Simulation summary

NaSe in P63/mmc, no. 194 by PBEsol+D3 -> mean electron mass 0.22 m_e
Ni2Co2Fe in I4mm, no. 107 by PET-OMat-S (machine-learned potential) (remark: without LO-TO splitting) -> top optical phonon 279 cm-1
InAg2Au3 in P-6m2, no. 187, (11-20) surface, film 4.4 angstroms in thickness by r²SCAN -> theoretical band gap 0.00 eV
CdNiF4 in Cmmm, (100) surface, 10.4 Å film by HSE06 -> net moment 0.33 μB/atom
Zn3Cd3SSe5 in P3m1, no. 156, neutral selenium-site vacancy (site 2 of 5), cell size N_atoms = 36 by mBJ (remark: doubtful) -> theoretical widest gap near the Fermi level 1.830 eV
SnTiSe4 in C2/m, no. 12, 2D sheet, 2L by rVV10 -> work function 5.90 eV
InGaP2 in Cm, neutral In interstitial, 32-atom cell, from the pure elements by HSE06 (remark: doubtful: it includes the strain energy of another functional's geometry) -> defect formation energy 4.48 eV
Zr5S8 in C2/m, no. 12 by r²SCAN -> density of states within about 0.4 eV of the Fermi level 0.400 states/eV per atom
stannite SnHgCu2S4, tin-site platinum, site fraction 1/5 by r2SCAN+SOC -> substitution energy 1.57 eV
Sn4Cu2Ni in R-3m, no. 166, copper-site cobalt, site fraction 1/8 by MACE-MPA-0 (machine-learned potential) -> substitution energy -0.17 eV
CdCrF6 in R-3 by PBE0 -> theoretical gap between filled and empty levels 3.855 eV, largest spin moment on one atom 1.930 μB
2H-NbSe2 in P63/mmc by vdW-DF-cx -> density of states within about 0.4 eV of the Fermi level 0.746 states/eV per atom
Pb2KCsBr6 in Amm2, no. 38 by PBEsol -> longitudinal speed of sound in a polycrystal 2.340 km/s, transverse speed of sound in a polycrystal 1.190 km/s, elastic Debye temperature 120.8 K
Rh6SrSiAs3 in P-6m2, no. 187, neutral arsenic self-interstitial, cell size N_atoms = 33 by HSE06 -> density of states within about 0.4 eV of the Fermi level 0.331 states/eV per atom
La3Se4 in I-43d, no. 220, lanthanum-site barium, site fraction 1/12 by r²SCAN -> density of states within about 0.4 eV of the Fermi level 0.681 states/eV per atom
NbIr in P4/mmm, Cr substituting for Nb, 1 in 16 by r²SCAN -> lattice constant a 2.849 Å, lattice constant c 3.863 Å, mean distance from the doped site to its 12 nearest neighbours 2.732 Å, change in volume per atom -0.976 %